Calculated properties

According to rev-vdW-DF2, the reaction AlH(CH3)2* → Al(CH3)2* + H* on Al/Ni-terminated NiAl(110) precovered with 7.5 Cl per nm² (0.94 nm² cell) (remark: the saddle has no imaginary mode on a rigid slab; the saddle is mainly another motion than the bond's breaking) has an Al–H distance in the transition state, breaking bond of 1.97 Å, a net Bader charge of the adsorbate at the transition state of 0.36 e and a ΔE_ZPE‡ for the forward reaction of -0.02 eV.
At the rev-vdW-DF2 level, the reaction AlH₃I* → AlH₂I* + H* on Al-terminated D023-ZrAl₃(110) shows an Al–H distance in the transition state, breaking bond of 2.57 Å, an absolute value of the transition-state imaginary frequency, frozen slab of 127 cm⁻¹, a net Bader charge of the adsorbate at the transition state of -1.86 e and a ΔE_ZPE‡ for the forward reaction of -0.03 eV.